Computed values

According to r²SCAN, orthorhombic Mo₃Ti₅ [Pmm2] has a volume of 16.4 Å³ per atom. At the r²SCANh level, PbMg3Ga8Sn4N16 [I-4m2] (no spin) shows a volume of 12.9 Å³ per atom. At the r²SCAN level, Sm8Pd7ZnSb16 [I-4m2] shows a volume of 24.2 Å³ per atom. According to r²SCAN, monoclinic CrAl₇Bi₄O₁₈ [P2] has a volume of 12.1 Å³ per atom.